First-principles data

Task: estimate the HSE06-D3(BJ)//r2SCAN+rVV10 with a ωB97M-V cluster correction result for the etch step (*Si)2(*SiH)CF + HF(g) → (*Si)2CHF + *SiHF (HF breaking the C-Si dimer bond; C in place of the reacting Si atom) on Si(100)-2×1 with the dangling bond of every dimer atom saturated by one H (in-plane cell area of 1.18 nm²) (remark: r2SCAN+rVV10 missed its lab check on barriers).
Answer: activation energy from the adsorbed state 1.97 eV